Simulation summary

Calculations on a substrate-free ZrO2 film 6 cation layers thick, cut parallel to the (001) plane of the monoclinic P21/c crystal (2 O adsorbed as peroxide per 27 Å² cell on each surface) with r2SCAN+rVV10 (remark: not checked against measurements) yield an ECN of cation layer 1 from each surface, averaged over the two sides of 6.6, an ECN of cation layer 2 from each surface, averaged over the two sides of 6.4 and an ECN of cation layer 3 from each surface, averaged over the two sides of 6.6.